DFT results

harmonic transition-state theory on optB88-vdW//rev-vdW-DF2 run on scission of surface-bound RhCl(CO)2 into surface-bound RhCl(CO) and CO on Rh(111) predosed with H to 11.9 atoms/nm², cell cross-section 1.01 nm^2 (remark: the same calculation in rev-vdW-DF2 missed its lab check on clean surfaces' barriers; may be too fast, as any rise to the separated fragments isn't counted) finished: log10(kf/s⁻¹) at 200 °C = 10.9, log10(kf/s⁻¹) at 300 °C = 11.2, log10(kf/s⁻¹) at 400 °C = 11.4, log₁₀ of the reaction probability per gas-surface collision at 300 °C, without blocking by the layer = 0.0
r²SCAN+rVV10 run on m-HfO2 (-101) slab in vacuum (P21/c, 5 cation layers), uncovered surfaces (remark: not checked against measurements) finished: cation layer 1–2 spacing (surface layer = 1, avg. of both sides) = 1.789 Å, cation layer 2–3 spacing (surface layer = 1, avg. of both sides) = 1.981 Å
r²SCAN+rVV10 run on (111)-oriented silicon in which every top surface atom carries one H atom, etch step (*Si)3SiBr + Br2(g) → (*Si)2SiBr2 + *SiBr (Br2 breaking the Si-Si back bond), supercell cross-section 1.15 nm² finished: ZPE correction to the activation energy from the adsorbed state = 0.00 eV, ZPE(TS) − ZPE(separated reactants) = 0.01 eV, zero-point contribution to the adsorption energy of the reactant = 0.01 eV
LC-ωPBE-D3(BJ)/SMD//B3LYP-D4 run on the aqueous cleavage of the Ge-Si bond of Ge(SiH3)F2-SiH3 (a cluster model of SiGe) by F⁻, 3 further explicit waters, etchant at 1 mol/L, associative path (remark: this method missed its lab check; B3LYP-D4 and ωB97M-V disagree, so the saddle may be misplaced; ωB97M-V's barriers for Ge and SiGe are far above those from measured etch rates) finished: ΔG‡ at 25 °C (maximum rise in G from the reactants or any prior minimum) = 151.4 kJ/mol, base-10 logarithm of the per-bond Eyring rate in s⁻¹ at 25 °C and an etchant concentration of 1 mol L⁻¹ = -13.7
optB88-vdW//rev-vdW-DF2 run on F5Ta (C2/m, monoclinic) (remark: not checked against measurements; has imaginary modes) finished: heat of formation at 298 K from solid tantalum and F2 gas at 1 bar, with harmonic phonons = -3.362 eV per atom
ωB97M-V//ωB97X-D3(BJ) run on unimolecular decomposition GeCl(OH)2⁻ → OH + GeCl(OH)⁻ in vacuum (remark: not checked against measurements) finished: 0 K dissociation energy = 4.39 eV
r²SCAN run on Ag-for-Ta substitution in amorphous Ru37Ta37N26, average over sites (remark: not checked against measurements; a learned potential made the glass; only 2 sites gave a value) finished: ΔE_sub, reference: bulk Ag, bulk Ta = 3.04 eV
HSE06-D3(BJ)//r²SCAN+rVV10 run on OH-terminated amorphous SiO2 (4.1 OH nm⁻²), reaction O-[C4H12NSi]* + WF6 → O-WF5* + [C4H12NSi]F at a full inhibitor layer of bis(dimethylamino)dimethylsilane (bound by SiMe2(NMe2)2 + H* → SiC4H12N* + C2H7N; 2.1 per nm²), less one molecule per cell,, simulation cell cross-section 1.45 nm² (remark: not checked against measurements; one patch of a glass that a learned potential made; the reference layer relaxed to a lower form; the slab has a lower form) finished: ETS − E(separated reactants) = 1.74 eV, energy barrier with respect to the adsorbed state = 2.27 eV, reaction energy with the products still adsorbed, referenced to the separated reactants = 0.26 eV, overall reaction energy, separated reactants to separated products = 0.03 eV